When F on O's site next to Zr on Al's site in α-Al2O3 [R-3c] (charge +1, spin 1/2, about C1 symmetry, nucleus: Al with 5 O at 1.76 to 2.00 Å, 2.9 Å from the atom with the most spin) is calculated with DFT-HSE06, the e²qQ/h of ²⁷Al is 5.38 MHz, the ηQ is 0.73, the net spin within the atom's Voronoi cell is 0.035 electrons, the s contribution to the site's PAW-sphere spin magnetisation is 0.001 electrons, the PAW-sphere p spin population of the atom is 0.007 electrons and the d contribution to the site's PAW-sphere spin magnetisation is 0.006 electrons.

We ran DFT-HSE06 on an Au dopant on an Al site (Au_Al) in wurtzite AlN (charge 0, spin 1, about C1 symmetry, nucleus: Al with 4 N at 1.87 to 1.90 Å, 3.14 Å from the atom with the most spin) and found that its e²qQ/h of ²⁷Al is 3.10 MHz, its ηQ is 0.39, its net spin within the atom's Voronoi cell is 0.001 electrons, its s contribution to the site's PAW-sphere spin magnetisation is -0.001 electrons, its PAW-sphere p spin population of the atom is -0.002 electrons and its d contribution to the site's PAW-sphere spin magnetisation is 0.002 electrons.